{"formula": "In1 Li1 S5 Zn3", "sg": "I-4", "xc": "HSE", "theoretical band gap [eV]": 2.98}
{"formula": "Au1 S2 Tl1", "sg": "Pmna", "xc": "r²SCAN", "density [g/cm³]": 7.60, "energy above competing phases [meV/atom]": 10, "cohesive energy [eV/atom]": 3.11}